Calculated properties

amorphous InGaZnO4 of low density (4.75 g/cm³), O atom (of a hydroxyl; neighbours In at 2.08 Å (which has 4 O), In at 2.18 Å (6 O); H at 0.977 Å; 0.98 Å from the defect) at interstitial H (charge -1; as a hydroxyl; nearest metals In at 2.6 Å, Zn at 2.7 Å, In at 2.7 Å, Ga at 3.0 Å and Ga at 3.1 Å) / LAK on r2SCAN geometries (remark: such values missed their lab check; a learned potential made the glass; metals trap two of the electrons, and in HSE06 such forms are almost never as stable as charge +1; the sign means little, as η is near 1) / quadrupole coupling C_Q of ¹⁷O -6.13 MHz / field-gradient asymmetry η 0.85
surface reaction CCHO_ads → CCO_ads + H_ads on single-crystal Mo(111) / harmonic transition-state theory on rev-vdW-DF2 (remark: this method missed its lab check on barriers) / log10 of the forward rate constant in s⁻¹ (200 °C) 8.1 / log10 of the forward rate constant in s⁻¹ (300 °C) 9.0 / log10 of the forward rate constant in s⁻¹ (400 °C) 9.7 / log10 of the backward rate constant in s⁻¹ (300 °C, per site at unit coverages) 5.3
lone Mo adatom on the Ru-alloyed Cu(100) surface, with Ru in 25% of top-layer sites / RPBE (remark: the same calculation in r2SCAN+rVV10 missed its lab check on metal adatoms; the adatom is metastable, as it's lower once it enters or rearranges the surface; the slab's magnetism may be an artefact; the added element's arrangement is assumed) / adsorption energy from the free atom (negative if bound) -3.876 eV
Ni substituting for one Al atom at a depth of 1.1 Å in Al-terminated Al3Ti(110) / RPBE on rescaled rev-vdW-DF2 geometries (remark: the same calculation in rev-vdW-DF2 missed its lab check on pure metals) / substitution energy (Ni taken from ferromagnetic solid Ni, Al returned to solid Al) 0.56 eV / segregation energy (from the like site 4.0 Å deep, negative if this site is favored) -0.29 eV